Calculated properties

compound & symmetry & method & remark & result \\
\hline
LaNbSi$_{3}$ & P6$_{3}$/mmc & DFT-r2SCAN & metallic, and in good metals electrons carry most of the heat & electronic part of the thermal conductivity at room temperature derived from the electrical resistivity via the W–F law 13 W/mK; K/G 1.51; longitudinal speed of sound 6.50 km/s; transverse sound velocity 3.86 km/s; average sound speed v$_{avg}$ 4.27 km/s; T$_{D}$ 472 K; minimum phonon thermal conductivity 1.1 W/mK \\
Hf3Zr3AlBi2 & P-62m & DFT-r2SCAN & - & shortest Hf–Al bond length 2.70 Å; shortest Hf–Bi bond length 2.99 Å; shortest Zr–Al bond length 2.99 Å \\
C10H22MnN4O16P4 & P-1 & r²SCAN+U+rVV10 & - & electric field gradient V$_{zz}$ at Mn 2.96 ×10²¹ V/m²; EFG asymmetry parameter η at the Mn site 0.91; magnitude of the Mn quadrupole coupling constant 23.6 MHz; highest zero-field quadrupole resonance frequency of the Mn nuclei 6.34 MHz \\
CrCu$_{3}$S$_{2}$Te$_{2}$ & Cmm2 & DFT-r2SCAN & - & DOS at E$_{F}$ with SOC 0.27 per eV per atom \\
MgAg2Zn2 & P4/mbm & DFT-r2SCAN & - & L* value 89; a* value -1; b* value -2; CIELAB chroma C* 2 \\
Ru$_{5}$Ti$_{4}$Zn & P4/mmm & DFT-r2SCAN & - & bulk modulus 222 GPa \\
Li2SnF6 & P42/mnm & r²SCAN shifted to the HSE06 gap & - & RI (long-wavelength limit) 1.44; electronic dielectric constant 2.07; refractive index at a wavelength of 589 nm 1.45; long-wavelength refractive-index anisotropy 0.022; Δn at 589 nm 0.023; Abbe number V$_{d}$ 93 \\
P$_{2}$Sc$_{6}$Se$_{3}$Te & C2/m & DFT-r2SCAN & - & electric field gradient V$_{zz}$ at P -0.45 ×10²¹ V/m²; EFG asymmetry parameter η at the P site 0.42; electric field gradient V$_{zz}$ at Te 4.21 ×10²¹ V/m²; EFG asymmetry parameter η at the Te site 0.09 \\